When the (010) surface of Ag3InSn2 (Cmcm) (8.5 Å film) is calculated with PET-MAD-S 1.6 (machine-learned potential), the γ_surf is 0.71 J/m².